Calculated properties

compound; space group; case; functional; remark; result
InLa2SrN; P4/mmm; neutral N-site vacancy, cell size N_atoms = 30; DFT-PBEsol; -; density of states within about 0.4 eV of the Fermi level 0.686 states/eV per atom
Ga2Zn6Y; P4/mmm; -; DFT (LDA); -; density of states within about 0.4 eV of the Fermi level 0.252 states/eV per atom
ordered Ta0.5Nb0.5W; F-43m; Zr replacing Nb, on 1 of 8 sublattice sites; hybrid DFT (HSE06); -; density of states within about 0.4 eV of the Fermi level 0.636 states/eV per atom
BiPd6Ta; P4/mmm; neutral Pd on the Bi site, cell size N_atoms = 32; hybrid DFT (HSE06); -; density of states within about 0.4 eV of the Fermi level 0.343 states/eV per atom
ZrSc6S8; Fm-3m; neutral Zr on the Sc site, cell size N_atoms = 30; hybrid DFT (HSE06); -; density of states within about 0.4 eV of the Fermi level 0.400 states/eV per atom
SrYPt2P2; P-3m1; neutral Y vacancy, 24-atom cell; DFT (r2SCAN); -; density of states within about 0.4 eV of the Fermi level 0.501 states/eV per atom
CrCo8; I4/mmm; Mn substituting for Co (next to 11 Co and 1 Cr), 1 in 24; DFT-PBEsol; doubtful; "density of states within about 0.4 eV of the Fermi level 1.326 states/eV per atom; spin polarisation near the Fermi level -36.75 %; net spin moment of the cell 26.06 μB; largest spin moment on one atom 1.969 μB"
AuIr2Ti2; P4/mbm; Co replacing Ir, on 1 of 12 sublattice sites; DFT (LDA); -; density of states within about 0.4 eV of the Fermi level 0.631 states/eV per atom
Ag2Ni3Co5; P3m1; Cd replacing Ag (next to 6 Ag, 3 Co and 3 Ni), 25% Cd substitution; HSE12s; -; "density of states within about 0.4 eV of the Fermi level 0.264 states/eV per atom; spin polarisation near the Fermi level -14.54 %; net spin moment of the cell 27.68 μB; largest spin moment on one atom 2.423 μB"
RuMgAs; P-62m; neutral As-site vacancy (next to 3 Mg and 6 Ru), cell size N_atoms = 54; DFT (r2SCAN); -; density of states within about 0.4 eV of the Fermi level 0.488 states/eV per atom
Zn7Ag2Ca3; C2/m; neutral Ca on the Ag site, cell size N_atoms = 36; r2SCAN+D4; -; density of states within about 0.4 eV of the Fermi level 0.424 states/eV per atom
IrLaCaSr2; P4/mmm; Au replacing Ir, on 1 of 6 sublattice sites; r2SCAN+rVV10; -; density of states within about 0.4 eV of the Fermi level 0.807 states/eV per atom
In8AuPd15; Cm; -; DFT-PBEsol; -; density of states within about 0.4 eV of the Fermi level 0.374 states/eV per atom
Pd2ZrSb; P63/mmc; neutral Pd-site vacancy, cell size N_atoms = 32; hybrid DFT (HSE06); -; density of states within about 0.4 eV of the Fermi level 0.388 states/eV per atom
PtPdSi; P4/nmm; -; MS-B86bl; -; density of states within about 0.4 eV of the Fermi level 0.232 states/eV per atom
Zn5Au2Rh; Fmmm; -; SCAN+rVV10; -; density of states within about 0.4 eV of the Fermi level 0.267 states/eV per atom
Al3NiFe2; P4/mmm; Pb replacing Al (next to 6 Al and 8 Fe), on 1 of 12 sublattice sites; v2-sregTM; -; "density of states within about 0.4 eV of the Fermi level 0.794 states/eV per atom; spin polarisation near the Fermi level -20.56 %; largest spin moment on one atom 0.185 μB"
GaRh4Ir2Mo; P4/mmm; -; OFR2; -; "density of states within about 0.4 eV of the Fermi level 0.678 states/eV per atom; energy of mixing from MoRh6Ga and MoIr6Ga in the P4/mmm structure -1.583 meV/atom"
Hf4NbC2N3; Cm; H substituting for C (site 1 of 2), 1 in 6; DFT-PBEsol; -; density of states within about 0.4 eV of the Fermi level 0.312 states/eV per atom
ZrTiAu6; C2/m; -; r2SCAN+SOC; -; density of states within about 0.4 eV of the Fermi level 0.588 states/eV per atom
Rh3Ir3Pu2B4; P6/mmm; Sc replacing Pu (next to 6 B, 2 Pu and 12 Rh), on 1 of 4 sublattice sites; rVV10; -; "density of states within about 0.4 eV of the Fermi level 0.939 states/eV per atom; spin polarisation near the Fermi level 60.65 %; net spin moment of the cell 15.84 μB; largest spin moment on one atom 4.844 μB"
Hf10PtSb5; C2; neutral H interstitial, 32-atom cell; TM; -; density of states within about 0.4 eV of the Fermi level 0.613 states/eV per atom
Sc6O5; C2/m; neutral Sc-site vacancy (site 1 of 2), cell size N_atoms = 33; r2SCAN+rVV10; -; density of states within about 0.4 eV of the Fermi level 0.446 states/eV per atom
Ni4Pd2PtFe; Pmmm; -; TM; -; "density of states within about 0.4 eV of the Fermi level 1.071 states/eV per atom; spin polarisation near the Fermi level -49.37 %; largest spin moment on one atom 3.041 μB"